Computed values

* Si, H_i–V_Si pair, charge 0, spin 1/2, about Cs symmetry, nucleus: Si with 4 Si at 2.34 to 2.38 Å, 5.95 Å from the atom with the most spin, mean of 2 alike: r2SCAN on HSE06 geometries (remark: the isotropic part lacks core polarization) isotropic ²⁹Si hyperfine parameter A_iso -17.6 MHz, silicon-29 dipolar hyperfine coupling constant (A∥ − A_iso)/2 -3.10 MHz
* 4H-SiC, B_C, 4H polytype, charge +1, spin 1, on the quasi-cubic site of C, about Cs symmetry, nucleus: Si with 3 C at 1.88 to 1.89 Å and 1 B at 1.93 Å, 1.93 Å from the atom with the most spin: DD-PBE0 on HSE06 geometries (remark: the ground state is unsure; the isotropic part lacks core polarization) isotropic ²⁹Si hyperfine parameter A_iso 15.8 MHz, silicon-29 dipolar hyperfine coupling constant (A∥ − A_iso)/2 0.33 MHz